DFT results

compound & functional & remark & E$_{bind}$ for neutral defects (positive = bound) [eV] \\
\hline
W-site Hf next to a Se-site O in an unsupported 2H-WSe$_2$ monolayer & rev-vdW-DF2 & not checked against measurements & 0.50 \\